First-principles data

Calculations on monoclinic Y2Bi2O7 in #4 with HSE06 yield a theoretical least direct gap of 2.39 eV.